HSE06 predicts that SnCs2Cl5Br in #107 (in the unit cell of Cs2GeCl5Br) has an electron effective mass of 0.55 m_e.
rev-vdW-DF2 gives SnRb2ClBr5 in #107 an electron effective mass of 0.31 m_e.